Compound & Space group & Case & Functional & Remark & Result \\
\hline
capacitor at V = 0 (film: wurtzite Al0.75Sc0.25N (0001), both electrodes: TaC (111) with C termination) & - & ferroelectric: 8 cation layers, single domain, ordering: zigzag minority-cation chains, electrodes: rock-salt TaC strained to the ferroelectric, interfaces: abrupt & PBEsol with a finer k-mesh on r2SCAN+rVV10 geometries & the same calculation in r2SCAN+rVV10 missed its lab check; includes any change in the interface's bonding & switching-induced shift of the electron injection barrier (P away from minus toward the electrode) -0.69 eV \\
gas-phase dissociative electron attachment e⁻ + Si(iPr)Cl3 → Si(iPr)Cl2 + Cl⁻ & - & - & PBE0-D3(BJ)//ωB97X-D3(BJ) & not checked against measurements & thermochemical threshold E_th(0 K) 1.17 eV \\
OH_ads → H_ads + O_ads on CoSi(100), Co/Si-terminated & - & - & rev-vdW-DF2 & not checked against measurements & surface reaction energy ΔE, each adsorbate in its own cell 0.19 eV \\
water attack on the SiN_x model cluster Si(NHSiH3)F2-NHSiH3 in the aqueous phase with rupture of the Si–N bond & - & model with 3 extra explicit waters, reacting associatively in pure water & LC-ωPBE-D3(BJ)/SMD//B3LYP-D4 & this method missed its lab check; the change with temperature is unreliable; ωB97M-V's Si-N barriers are far below those from measured etch rates & log₁₀(k_TST/s⁻¹) per bond (pure H₂O, 80 °C) 6.0; log₁₀(k_TST/s⁻¹) per bond (pure H₂O, 160 °C) 5.9 \\
cubic Y2O3 & Ia-3 & N on O's site, in its lowest form at each charge & r2SCAN & not checked against measurements & relaxation volume for q = +2, E_F at the VBM 5.3 Å³; defect relaxation volume in charge state +2 at E_F = E_CBM 14.0 Å³ \\
Na2Si2O5 in non-crystalline form & - & reaction Si-O + H2O → Si-OH + H-O of one molecule with one Si-O bond, for one 1.57 Å Si–O bond chosen for a low-energy transition state, attacked Si bonded to 4 O, leaving O bonded to 1 Si and 3 Na at 119°, 119° and 120° to that bond & r2SCAN+rVV10 & not checked against measurements; a learned potential made the glass; other bonds change too; the search is unsure in glasses with a metal & insertion energy of the intact molecule from the gas phase to a site beside the bond in the empty glass -1.17 eV \\
bare Ru(0001) versus amorphous Si3N4 with 4.3 NH2 and 4.3 NH per nm² & - & initial uptake of tricarbonyl(2,3-dimethylbutadiene)ruthenium after the inhibitor 3-hexyne (100 Pa; a full layer wherever it stays), p_precursor = 10 Pa & transition-state theory on r2SCAN+rVV10 (no better than guessing on published processes) & this method missed its lab check on sticking probabilities; first steps on ideal surfaces, not a film's selectivity; one patch of a glass that a learned potential made; the slab has a lower form; this approach missed its lab check on selectivity; uptake on Ru(0001) is rough & decadic logarithm of the uptake rate ratio r(Ru(0001))/r(Si3N4) at 150 °C -7.3; decadic logarithm of the uptake rate ratio r(Ru(0001))/r(Si3N4) at 250 °C -6.4; decadic logarithm of the uptake rate ratio r(Ru(0001))/r(Si3N4) at 350 °C -5.7 \\
rock salt AlN with B on 4.17% of the cation sites & - & stress-free, one quasi-random Al46B2N48 cell & HSE06 on r2SCAN+rVV10 geometries & this method missed its lab check & calculated energy band gap (counting any defect levels) 4.83 eV \\
amorphous InGaZnO4 & - & O atom (neighbours Ga at 1.85 Å (which has 4 O), Ga at 1.88 Å (5 O), In at 2.27 Å (4 O); 2.61 Å from the defect) at an O vacancy (charge +1; the missing O was bonded to 2 In, 1 Ga and 1 Zn; nearest metals In at 2.0 Å, Zn at 2.2 Å, Ga at 2.3 Å, In at 2.8 Å and Zn at 3.2 Å) & LAK on r2SCAN geometries & a learned potential made the glass; it may ionize in a larger cell; this form is never the stable one in HSE06 & s-projected atomic spin population (PAW sphere) 0.008 electrons; p spin population ρ_p inside the atom's PAW sphere 0.033 electrons \\
β-Si3N4 & P63/m & B migration by the interstitial mechanism, path: the lowest for long-range travel along one line, charge -1 & HSE06 & a rival form or path lies close; not checked against measurements & activation volume for migration (positive when the barrier increases with pressure) 4.4 Å³; rate of change of the diffusion barrier with equibiaxial tensile strain in the (001) plane -484 meV/%; (∂E_m/∂ε)_min over orientations, uniaxial stress along [100], tension positive -237 meV/%; (∂E_m/∂ε)_max over orientations, uniaxial stress along [100], tension positive -55 meV/% \\
amorphous In-Ga-Zn oxide (In:Ga:Zn = 1:1:4) & - & O atom (neighbours Zn at 1.95 Å (which has 3 O), Zn at 1.95 Å (4 O), Zn at 1.96 Å (4 O), Zn at 2.18 Å (5 O); 3.51 Å from the defect) at an O vacancy (charge +1; the missing O was bonded to 4 Zn; nearest metals Zn at 2.0 Å, Zn at 2.1 Å, Zn at 2.2 Å, Zn at 3.2 Å and Zn at 3.3 Å) & r2SCAN & a learned potential made the glass; this form is never the stable one in HSE06 & s-projected atomic spin population (PAW sphere) 0.004 electrons; p spin population ρ_p inside the atom's PAW sphere 0.042 electrons \\
AlN & P6_3mc & ordered substitutional alloy with Y occupying 1/6 of the Al sites, wurtzite-type, uncharged Al5YN6 cell in space group P31m, under pure shear stress along [-12-10] on (10-10), remaining stresses relaxed & r2SCAN & - & Cauchy shear stress at 21% shear strain 14.9 GPa; Cauchy shear stress at 24.5% shear strain 15.7 GPa; Cauchy shear stress at 28% shear strain 15.9 GPa; Cauchy shear stress at 31.5% shear strain 15.4 GPa \\
GaN & - & H_i defect, charge 0, spin 1/2, about C3v symmetry, nucleus: Ga with 4 N at 1.94 to 1.95 Å, 4.06 Å from the atom with the most spin, mean of 3 alike & PBEsol on HSE06 geometries & this charge is never the stable one & e²qQ/h for ⁶⁹Ga 2.41 MHz; spin density integrated over the atom's Voronoi cell 0.015 electrons \\
hydroxylated monoclinic ZrO2(-111) with 4.5 bridging OH/nm² & - & reaction O-Hf(NEtMe)3* + H2O → O-Hf(NEtMe)2(OH)* + HNEtMe (co-reactant's ligand exchange; following O-H* + Hf(NEtMe)4 → O-Hf(NEtMe)3* + HNEtMe; the grafted Hf is bonded to two O of the surface), 1.33 nm² surface cell & HSE06-D3(BJ)//r2SCAN+rVV10 & r2SCAN+rVV10 missed its lab check on barriers; a higher saddle may lie on the way; the barrier may be largely the molecule's release from another site & ΔE‡ (from the adsorbed state) 1.15 eV; E_TS relative to separated reactants -0.07 eV; activation energy of the reverse reaction starting from the adsorbed products 0.66 eV \\
gaseous Ge(OEt)⁻ & - & triplet, anion of: ethoxogermanium & B2GP-PLYP-D3(BJ)//ωB97X-D3(BJ) & the singlet is spin-contaminated, so the true gap is probably about twice this & ΔE(triplet → singlet) excluding zero-point energy 0.20 eV \\
Si & - & H_i defect & HSE06 & - & most positive stable charge 1 e; lower limit of the stable charge states -1 e \\
Mo(N(CH3)2) adsorbed on Mo/Si-terminated tetragonal MoSi2(110) & - & - & rev-vdW-DF2 & - & nearest-neighbour distance from adsorbate Mo to surface Mo 2.38 Å; shortest Mo–Si bond length between adsorbate and surface 2.42 Å; Mo–N bond length in the adsorbate 1.97 Å; largest C-N bond length inside the adsorbate 1.46 Å \\
a-Al2O3 with a surface OH coverage of 7.2 per nm² & - & reaction [C6H5S]* + MoO2Cl2 → Cl* + [C6H5S]MoO2Cl at a full inhibitor layer of benzenethiol (bound by PhSH + OH* → C6H5S* + H2O; 2.7 per nm²), 1.11 nm² supercell & rev-vdW-DF2//r2SCAN+rVV10 & not checked against measurements; from a constrained structure, not a true saddle; one patch of a glass that a learned potential made; the slab has a lower form & E_TS relative to the separated reactants -0.78 eV; barrier height measured from the adsorbed state 0.23 eV \\
gaseous SbO2(OH) & - & name: hydroxodioxoantimony & r2SCAN-D4//ωB97X-D3(BJ) & not checked against measurements & vertical ionization energy 11.09 eV; adiabatic ionisation energy 10.77 eV; electron affinity at the fixed neutral geometry 1.63 eV; adiabatic electron affinity 3.04 eV; E(neutral) − E(anion) at the anion's equilibrium geometry 3.66 eV \\
2H-MoSe2 & - & Nb_Mo defect & r2SCAN+rVV10 with HSE06 band edges + a hydrogenic model with r2SCAN's band mass & less sure for a partly filled d or f shell; this method missed its lab check & (1-/0) CTL above the VBM 0.08 eV; (1-/0) CTL below the CBM 1.31 eV \\
SiH2Cl2 adsorbed on the fluorinated wurtzite ZnO(10-10) surface with a surface F density of 11.9 nm⁻² & - & associative (non-dissociative) adsorption at 0.75 nm⁻² & r2SCAN+rVV10 & not checked against measurements; the surface is metastable, as it has a lower form; at best metastable, as a reacted form is lower in r2SCAN+rVV10 & ΔE_ads (negative means binding) -0.55 eV \\
CsCl-type AgLi & - & single-crystalline, specularity parameter p = 0, average over crystal orientations & r2SCAN + SOC + a Boltzmann size-effect model & not checked against measurements; its bulk resistivity comes from a calculation that missed its lab check & resistivity at 295 K for a film thickness of 5 nm 17.7 uOhm cm; resistivity at 295 K for a film thickness of 10 nm 12.9 uOhm cm; resistivity at 295 K for a film thickness of 20 nm 10.3 uOhm cm; resistivity at 295 K for a film thickness of 50 nm 8.69 uOhm cm \\
alpha-quartz SiO2 & P3221 & C on O's site next to interstitial F, charge -1 & r2SCAN & such values missed their lab check & initial-state O 1s core-level shift ΔE_B with respect to the perfect crystal for the atom at 2.7 Å from the defect centre -1.18 eV; O 1s E_B(defective) − E_B(pristine), initial state only, single atom, 3rd highest value of 3 kinds of site at 2.9 Å from the defect centre -1.28 eV; initial-state ΔE_B(O 1s) w.r.t. perfect crystal (one atom at r = 2.9 Å from defect center, 2nd highest value of 3 site types at this r) -1.22 eV; average O 1s BE shift vs. the defect-free crystal in the initial-state approximation (2 atoms 2.9 Å from the defect centre, highest-valued of 3 groups at this distance) -0.90 eV; initial-state O 1s core-level shift ΔE_B with respect to the perfect crystal for the atom at 3.1 Å from the defect centre -0.88 eV; initial-state O 1s core-level shift ΔE_B with respect to the perfect crystal for the atom at 3.2 Å from the defect centre -0.79 eV \\
a shorted capacitor of polar (Pca21) Hf0.5Zr0.5O2 (001) between W(110) electrodes & - & 6 cation planes thick, ordered alloy, bcc W strained to fit the film, abrupt single-domain model, polarization counted from cubic fluorite & PBEsol on r2SCAN+rVV10 geometries & the same calculation in r2SCAN+rVV10 missed its lab check; the film is so thin that its interfaces distort its middle; includes any change in the interface's bonding & switching-induced shift of the electron injection barrier (P away from minus toward the electrode) -0.22 eV \\